Q: What does PBEsol give for t-Hf0.5Zr0.5O2:Mg (P42/nmc) with 6.25% Mg on the cation sublattice and 3.12% charge-compensating V_O on the O sublattice (zero stress, one Hf15Zr15Mg2O62 special quasirandom structure (SQS)) (remark: not checked against measurements)?
A: The computed energy band gap (counting any defect levels) is 4.15 eV.

Task: estimate the detailed balance with unit sticking on r2SCAN+rVV10//rev-vdW-DF2 result for ZrBr4 adsorbed on Si-terminated ZrSi2(021) (axes c < a < b) (remark: the same calculation in rev-vdW-DF2 missed its lab check on binding energies).
Answer: log10 of the desorption rate constant in s⁻¹ at 200 °C 0.0, log10 of the desorption rate constant in s⁻¹ at 300 °C 3.0 and log10 of the desorption rate constant in s⁻¹ at 400 °C 5.1

Task: estimate the r2SCAN-D4/SMD//B3LYP-D4 result for the aqueous-phase reaction between OH⁻ and SiH(OSiH3)2–OSiH3 (hydrogen silsesquioxane cluster model) that breaks the Si–O bond (associative pathway, 3 additional explicit waters, etchant concentration 1 mol/L) (remark: this method missed its lab check; the change with temperature is unreliable).
Answer: log10 of the per-bond transition state theory rate in s⁻¹ at 80 °C in 1 M etchant 5.9

Task: estimate the CCSD(T)//ωB97X-D3(BJ) result for the vapor-phase abstraction reaction between CuCl and CH3 that yields a free Cu atom and CH3Cl (remark: the same calculation in ωB97M-V missed its lab check on activation energies; a large T1 diagnostic; its basis overbinds saddles with such heavy atoms, so the barrier is probably too low).
Answer: activation enthalpy at 298 K relative to the separated reactants on the doublet surface 56.7 kJ/mol

Task: estimate the DD-PBE0 on HSE06 geometries result for the H_i-H_i complex in rutile (titanium dioxide) (charge +1, spin 1/2, about C1 symmetry, nucleus: O with 3 Ti at 1.87 to 2.03 Å, 2.03 Å from the atom with the most spin) (remark: this charge is never the stable one; the sign means little, as η is near 1).
Answer: oxygen-17 quadrupole coupling constant (QCC) 1.22 MHz

Q: What does PBE0-D3(BJ)/SMD//B3LYP-D4 give for the aqueous cleavage of the Si-Ge bond of Si(OSiH3)(GeH3)2-GeH3 (a cluster model of SiGe under its native oxide) by F⁻ (explicit solvation by 3 further H2O, 1 mol dm⁻³ etchant, associative mechanism as an alternative to the lowest route found) (remark: this method missed its lab check; rough, as a constrained structure stands in for a saddle; ωB97M-V's barriers for Ge and SiGe are far above those from measured etch rates)?
A: The overall free-energy barrier ΔG‡ (25 °C, largest climb from the reactants or any earlier minimum) is 75.0 kJ/mol.

Task: estimate the ωB97M(2)//PBE0-D3(BJ) result for the gas-phase reaction [TiMe4]2 → 2 TiMe4 (remark: not checked against measurements).
Answer: dissociation enthalpy ΔH at 298 K 25.8 kJ/mol

Task: estimate the r2SCAN with semicore states result for an O atom (bonded to 2 In and 1 Ga at 1.82 to 2.27 Å) in amorphous In-Ga oxide (In:Ga = 1:1) (defect-free, quenched sample 3) (remark: such values missed their lab check; a learned potential made the glass).
Answer: ¹⁷O NMR quadrupolar coupling parameter C_Q 5.95 MHz

Q: What does transition-state theory on ωB97M-V//r2SCAN+rVV10 with a CCSD(T) cluster correction give for the reaction O-H* + Si2H6 → O-SiH3* + SiH4 (first ligand exchange) on α-cristobalite SiO2(101) with 4.9 single silanols per nm² (1.63 nm² cell) (remark: r2SCAN+rVV10 missed its lab check on barriers; a lower path may exist)?
A: The log10(k/s⁻¹) from the adsorbed state at 300 °C is -5.0 and the log10(k/s⁻¹) from the adsorbed state at 400 °C is -2.6.

Task: estimate the r2SCAN + Landauer transport result for the B20 CoSi(001) / 4 atomic planes of bcc Ta(110) / B20 CoSi(001) junction (written from the bottom layer up, lattice-matched with 5:12:5 surface cells, strains up to 3.2%, close-packed rows misoriented by 8° at the lower interface and 8° at the upper) (remark: this method missed its lab check on sharp joins of pure metals; an idealized interface; may not be converged; sensitive to the cell, as the crystal has few channels).
Answer: specific resistance for spin-up electrons 93.4 fΩ m² and spin-down RA product 94.1 fΩ m²

Task: estimate the r2SCAN+rVV10 result for a short-circuited Co(0001)/wurtzite GaN(0001)/Co(0001) capacitor (8 cation planes thick, hcp Co strained to fit the film, abrupt single-domain model) (remark: not checked against measurements).
Answer: principal strain ε_min of the electrode constrained to the film lattice (negative if compressive) -2.5 % and higher principal epitaxial strain of the electrode on the film (tensile positive) -2.5 %

Task: estimate the HSE06-D3(BJ)//r2SCAN+rVV10 result for the reaction O-H* + GaMe3 → O-GaMe2* + CH4 (GaMe3 = trimethylgallium) at a full inhibitor layer of aniline (bound by aniline + OH* → C6H6N* + H2O; 4.5 per nm²), less one molecule per cell, on a-Al2O3 (7.2 OH/nm²) (A = 1.11 nm² per cell) (remark: not checked against measurements; a higher saddle may lie on the way; one patch of a glass that a learned potential made; the slab has a lower form).
Answer: transition-state level, with the zero of energy at the separated reactants 0.41 eV, reaction barrier from the adsorbed state 1.31 eV and transition-state destabilization by the inhibitor (positive if raised), inhibited minus uninhibited surface at their respective best sites 1.20 eV

Task: estimate the r2SCAN+rVV10 result for RP-phase Sr4Ti3O10 ((001) film at -0.5% biaxial strain, space group Cmce) (remark: not checked against measurements).
Answer: fraction of O character at the top of the valence band 0.98 and CBM Ti fraction 0.95

Task: estimate the r2SCAN+rVV10 result for one Mn atom on defect-free freestanding single-layer GaS (where the atom settles on the sheet).
Answer: atoms-in-molecules (AIM) charge on Mn 0.61 e, m_Hirshfeld(Mn) 5.27 μB, total spin moment M_tot 5 μB and d_min(Mn–S) 2.68 Å

Q: What does HSE06 give for an O vacancy near the interface of monoclinic HfO2(001) on amorphous SiO2 (a-SiO2 side, 6.2 Å from interface 1, site with 2 Si nearest neighbors) (remark: one site in one model)?
A: The net magnetic moment (spin only) in charge state +2 is 0.00 μB and the shortest Si···Si separation across the vacancy, charge state +2 is 4.10 Å.

Q: What does r2SCAN give for an O atom (of a hydroxyl; neighbours In at 2.17 Å (which has 6 O), In at 2.21 Å (6 O), In at 2.34 Å (6 O); H at 1.007 Å; 1.01 Å from the defect) at interstitial H (charge -1; as a hydroxyl; nearest metals In at 2.4 Å, In at 2.6 Å, In at 2.7 Å, In at 2.8 Å and Ga at 3.1 Å) in a-In-Ga-O (cation ratio In:Ga = 2:1) (remark: such values missed their lab check; a learned potential made the glass; metals trap two of the electrons, and in HSE06 such forms are almost never as stable as charge +1)?
A: The ¹⁷O NMR quadrupolar coupling parameter C_Q is -3.68 MHz and the quadrupolar asymmetry is 0.72.